Computed values

We ran DFT-r2SCAN on the Ir-H pair (Ir on Cu's site and interstitial H) in Cu (No. 225) (108-site supercell, 3.20 Å apart, sharing 3 host neighbours, H beside 6 Cu) and found that its minimum H-Cu distance is 1.79 Å.